oxygen vacancy with incorporated sulfur near the interface between amorphous ZrO₂ and the amorphous Al₂O₃ beneath it, 0.1 Å into the amorphous Al2O3 from interface 1 by DFT (r2SCAN) (remark: one site in one model; a metastable level in HSE06; includes a wider rearrangement of the stack; an unsure charge correction; the same calculation in HSE06 missed its lab check) => (+4/+3) charge transition level above the VBM of amorphous ZrO₂ 1.70 eV, (+3/+2) charge transition level above the VBM of amorphous ZrO₂ 0.28 eV